LAK on r²SCAN geometries gives an O atom (bonded to 1 In, 1 Ga and 2 Zn; 3.73 Å from the defect) at an O vacancy holding one H (charge +1; as H on metal; the missing O was bonded to 2 In and 1 Zn; nearest metals In at 2.1 Å, In at 2.1 Å, Zn at 2.3 Å, Ga at 2.9 Å and Zn at 3.1 Å) in amorphous InGaZnO4 (remark: such values missed their lab check; a learned potential made the glass; the structure isn't a minimum in HSE06) a C_Q(¹⁷O) of 1.59 MHz.